Computed values

compound & system & functional & remark & reaction energy to the adsorbed products, relative to the separated reactants [eV] & net reaction energy with reactants and products at infinite separation [eV] \\
\hline
amorphous Ta2O5 with 4.7 OH/nm² & reaction O-[C5H13O2Si]* + MoCl5 → O-MoCl4* + [C5H13O2Si]Cl at a full inhibitor layer of trimethoxy(propyl)silane (bound by Si(nPr)(OMe)3 + H* → SiC5H13O2* + CH4O; 1.6 per nm²), cell footprint 1.27 nm² & optB88-vdW//r2SCAN+rVV10 & not checked against measurements; one patch of a glass that a learned potential made; the slab has a lower form & -0.73 & -0.04 \\